Calculated properties

Crystal, Space group, System, Method, Remark, Result
Ti₃FeRh₂, "P4/mmm, #123", "(110) face, film 8.2 angstroms in thickness", HISS, -, theoretical band gap 0.00 eV
HgCr₂Se₄, "I4₁/amd, #141", "Au_Hg, 1-in-4 replacement", r²SCAN, -, density of states within about 0.4 eV of the Fermi level 0.213 states/eV per atom; spin polarisation near the Fermi level 47.94 %; net spin moment of the cell 23.19 μB; largest spin moment on one atom 3.067 μB
Nb₃Ru₄Cu, "I4/mmm, #139", -, N12, doubtful: it includes the strain energy of another functional's geometry, energy of formation -0.22 eV per atom
Y3ScIn4, -, "(110) film, about 10 Å thick", HSE06, -, work function 3.58 eV
Pd₃NiSe₈, "C2/m, #12", "Cl_Se (site 2 of 3), 1-in-24 replacement", rVV10, -, density of states within about 0.4 eV of the Fermi level 0.478 states/eV per atom
Nb₂Co₂GaSb, "I4̄2d, #122", "(110) face, film 8.2 angstroms in thickness", r2SCAN+rVV10, -, surface energy 2.54 J/m²
Sr₆PtNi, "P3̄1c, #163", -, r²SCAN, -, density of states within about 0.4 eV of the Fermi level 0.636 states/eV per atom
ferrous pseudobrookite (FeTi₂O₅), -, "(001) face, film 15.0 angstroms in thickness", r²SCAN, -, electron affinity 3.32 eV
Fe₃Ga₂, "R3̄m, #166", -, HSE12, -, theoretical band gap 0.00 eV
CsKTe₃, "Cmc2₁, #36", -, PBEsol, -, energy of formation -0.71 eV per atom
FeCo₄Ni₈, "C2/m, #12", -, HSE06, -, theoretical band gap 0.00 eV
Fe3ZnC, Pm-3m, -, OFR2, -, density of states within about 0.4 eV of the Fermi level 0.885 states/eV per atom; spin polarisation near the Fermi level -42.65 %; largest spin moment on one atom 1.523 μB
Sr2CaIn2As4, C2/m, "(010) surface, 8.5 Å film", PBEsol, -, electron affinity 3.56 eV
IrRh6Zn, P4/mmm, "Cu substituting for Rh (next to 4 Ir and 8 Rh), 1 in 24", LDA, -, density of states within about 0.4 eV of the Fermi level 1.045 states/eV per atom
Mo4CP, I422, -, PET-OMat-S (machine-learned potential), -, volume 13.1 Å³ per atom
Sn₃Ge₇Si₆, "Cm, #8", -, HISS, -, density of states within about 0.4 eV of the Fermi level 0.011 states/eV per atom
CaBiBS₄, "C2/m, #12", "2D sheet, number of layers: 1", LDA, -, cleavage energy 0.33 J/m²
BaIr₂B₂, "I4/mmm, #139", "(101) face, film 11.1 angstroms in thickness", r²SCAN, -, work function 4.26 eV
SrAs, "P6̄m2, #187", -, PBEsol, -, volume 29.9 Å³ per atom
SnAu, "Pm3̄m, #221", "(110) face, film 14.8 angstroms in thickness", LDA, doubtful: it includes the strain energy of another functional's geometry, surface energy 0.61 J/m²
Ba₃Ga₂, "P4/mbm, #127", "Hᵢ×, 40-atom supercell, Ba-rich conditions", HSE06, doubtful: it includes the strain energy of another functional's geometry, defect formation energy -0.86 eV
CaZr₂Zn₆, "P6/mmm, #191", "v_Zr×, supercell size: 27 atoms", PBEsol, -, density of states within about 0.4 eV of the Fermi level 0.700 states/eV per atom
YbPt₃, "Pm3̄m, #221", "(111) face, film 9.3 angstroms in thickness", HSE06, -, density of states within about 0.2 eV of the Fermi level 1.173 states/eV per atom
TiPtSi, "Pnma, #62", "Mn_Pt, 1-in-8 replacement", rMS-RPBEl, -, net spin moment of the cell 3.009 μB; largest spin moment on one atom 2.709 μB